compound	space group	theory	energy of formation [eV/atom]
Sn4Se3S	R-3m	r2SCAN+rVV10	-0.42